Calculated properties

Formula, Symmetry, Method, Remark, Volume [Å³ per atom]
Na2BeGeSe4, I-4, LDA, -, 22.7
Y2GaSi2, Immm, optB88-vdW, -, 20.6
Cu8Al, I4/mmm, EAM (force field), -, 12.3
ScGeIO6, P312, WC, doubtful: it relaxed to a cell whose proportions differ from the given one's by over 8%, 11.5